baddeleyite-type HfO2, hydrogen–fluorine defect pair (H_i–F_i), total magnetic moment 1 μB for q = +1 and 0 μB for q = 0
functional: r2SCAN
mass-weighted lattice relaxation ΔQ between the +1 and 0 charge states: 3.27 amu^½ Å
largest single-atom relaxation between charge states +1 and 0: 0.27 Å